Q: What does r²SCAN+U give for TcCoF₆ (space group R3̄)?
A: The volume is 13.1 Å³/atom.

Q: What does r²SCAN give for Sn₂NiSrSb (space group I4mm)?
A: The density is 6.75 g/cm³, the energy above competing phases is 77 meV/atom, the cohesive energy is 3.58 eV/atom and the states at Fermi level is 0.20 per eV per atom.

Task: estimate the r²SCAN result for WMn₄S₈ (space group Cm) (remark: the magnetic order is undecided).
Answer: largest atomic moment 4.02 μB and magnetisation 0.00 T

Q: What does GGA-PBE give for IrSrF₇ (space group C2/m)?
A: The largest atomic moment is 0.82 μB, the magnetisation is 0.00 T and the lead of parallel spins over the best other order is -1 meV per magnetic atom.